compound & symmetry & case & method & defect's formation energy in mid-gap, under the growth that favours it [eV] & interstitial's formation energy in mid-gap, from its element [eV] \\
\hline
ordered Zr$_{0.75}$Ti$_{0.25}$O$_{2}$ & I$\bar{4}$2m, no. 121 & point defect Co$_{i}$ & the study of a defect (r2SCAN, against HSE06's band edges) & 1.21 & 1.21 \\